supported Sn_5 cluster on a single layer of MoS2, most stable flat-lying geometry; r²SCAN+rVV10; minimum Sn-Sn interatomic distance in the cluster: 2.89 angstrom; shortest bond length to surface S: 2.71 angstrom; net atomic charge summed over the cluster, Bader method: 0.79 e; net spin magnetization of the cluster by Hirshfeld partitioning: 0.0 μ_B; cluster–support adhesion energy, E_adh (gas-phase cluster fixed in the adsorbed geometry as reference, positive for binding): 1.47 eV
a 3-atom Sn cluster on bare MgO(100), lowest flat-lying form; r²SCAN+rVV10; minimum Sn-Sn interatomic distance in the cluster: 2.98 angstrom; shortest bond length to surface O: 2.33 angstrom; net atomic charge summed over the cluster, Bader method: -0.28 e; net spin magnetization of the cluster by Hirshfeld partitioning: 0.0 μ_B; cluster–support adhesion energy, E_adh (gas-phase cluster fixed in the adsorbed geometry as reference, positive for binding): 2.11 eV
a 4-atom Sn cluster on monolayer WSe2, lowest flat-lying form; r²SCAN+rVV10 (remark: the flat form isn't level); minimum Sn-Sn interatomic distance in the cluster: 2.81 angstrom; shortest bond length to surface Se: 2.96 angstrom; net atomic charge summed over the cluster, Bader method: 0.14 e; net spin magnetization of the cluster by Hirshfeld partitioning: 0.0 μ_B; cluster–support adhesion energy, E_adh (gas-phase cluster fixed in the adsorbed geometry as reference, positive for binding): 0.89 eV
Sn_5 cluster on the clean distorted cubic TaN(100) surface, most stable flat-lying geometry; PBEsol (remark: a soft, vacancy-free slab, unlike the real crystal); minimum Sn-Sn interatomic distance in the cluster: 2.84 angstrom; shortest bond length to surface N: 2.30 angstrom; net atomic charge summed over the cluster, Bader method: -0.46 e; net spin magnetization of the cluster by Hirshfeld partitioning: 0.0 μ_B; cluster–support adhesion energy, E_adh (gas-phase cluster fixed in the adsorbed geometry as reference, positive for binding): 7.66 eV
cluster of 6 Sn atoms on graphene, most stable flat-lying geometry; r²SCAN+rVV10; minimum Sn-Sn interatomic distance in the cluster: 2.72 angstrom; shortest bond length to surface C: 3.59 angstrom; net atomic charge summed over the cluster, Bader method: 0.11 e; net spin magnetization of the cluster by Hirshfeld partitioning: 0.0 μ_B; cluster–support adhesion energy, E_adh (gas-phase cluster fixed in the adsorbed geometry as reference, positive for binding): 0.95 eV
Sn_4 on clean TiN(100), most stable structure that is 3D or stands on the surface; r²SCAN+rVV10; minimum Sn-Sn interatomic distance in the cluster: 2.80 angstrom; shortest bond length to surface N: 2.64 angstrom; net atomic charge summed over the cluster, Bader method: -0.68 e; net spin magnetization of the cluster by Hirshfeld partitioning: 0.0 μ_B; cluster–support adhesion energy, E_adh (gas-phase cluster fixed in the adsorbed geometry as reference, positive for binding): 3.64 eV
a 6-atom Sn cluster on bare α-Al2O3(0001), lowest flat-lying form; r²SCAN+rVV10 (remark: the flat form isn't level); minimum Sn-Sn interatomic distance in the cluster: 2.89 angstrom; shortest bond length to surface O: 2.23 angstrom; net atomic charge summed over the cluster, Bader method: 0.63 e; net spin magnetization of the cluster by Hirshfeld partitioning: 0.0 μ_B; cluster–support adhesion energy, E_adh (gas-phase cluster fixed in the adsorbed geometry as reference, positive for binding): 5.03 eV
adsorbed Sn 3-mer on O-modified Ru(0001) (2×2 adlayer, θ = 1/4, hcp threefold sites), most stable flat-lying geometry; r²SCAN+rVV10 (remark: the slab's magnetism may be an artefact); minimum Sn-Sn interatomic distance in the cluster: 3.15 angstrom; shortest bond length to surface Ru: 2.68 angstrom; net atomic charge summed over the cluster, Bader method: 1.22 e; net spin magnetization of the cluster by Hirshfeld partitioning: 0.0 μ_B; cluster–support adhesion energy, E_adh (gas-phase cluster fixed in the adsorbed geometry as reference, positive for binding): 8.03 eV
Sn_4 on the (101) surface of α-cristobalite SiO2 bearing 4.9 F atoms per nm², most stable structure that is 3D or stands on the surface; r²SCAN+rVV10; minimum Sn-Sn interatomic distance in the cluster: 2.82 angstrom; shortest bond length to surface F: 3.12 angstrom; net atomic charge summed over the cluster, Bader method: 0.12 e; net spin magnetization of the cluster by Hirshfeld partitioning: 0.0 μ_B; cluster–support adhesion energy, E_adh (gas-phase cluster fixed in the adsorbed geometry as reference, positive for binding): 0.42 eV
a 5-atom Sn cluster on Ta(110), lowest flat-lying form; r²SCAN+rVV10; minimum Sn-Sn interatomic distance in the cluster: 2.99 angstrom; shortest bond length to surface Ta: 2.82 angstrom; net atomic charge summed over the cluster, Bader method: -1.30 e; net spin magnetization of the cluster by Hirshfeld partitioning: 0.0 μ_B; cluster–support adhesion energy, E_adh (gas-phase cluster fixed in the adsorbed geometry as reference, positive for binding): 13.72 eV
cluster of 3 Sn atoms on Si(111) terminated by a single H on each top Si atom, most stable flat-lying geometry; r²SCAN+rVV10; minimum Sn-Sn interatomic distance in the cluster: 2.83 angstrom; shortest bond length to surface H: 3.15 angstrom; net atomic charge summed over the cluster, Bader method: 0.07 e; net spin magnetization of the cluster by Hirshfeld partitioning: 1.9 μ_B; cluster–support adhesion energy, E_adh (gas-phase cluster fixed in the adsorbed geometry as reference, positive for binding): 0.31 eV
Sn_4 on clean AlN(10-10), most stable flat-lying geometry; r²SCAN+rVV10; minimum Sn-Sn interatomic distance in the cluster: 2.96 angstrom; shortest bond length to surface N: 2.25 angstrom; net atomic charge summed over the cluster, Bader method: 0.20 e; net spin magnetization of the cluster by Hirshfeld partitioning: 0.0 μ_B; cluster–support adhesion energy, E_adh (gas-phase cluster fixed in the adsorbed geometry as reference, positive for binding): 8.03 eV